Simulation summary

According to LDA, Zr3CN2 in Immm (-2% uniaxial strain along [001]) has a mean density of states in a window of roughly ±0.2 eV centred on EF of 0.280 states/eV per atom.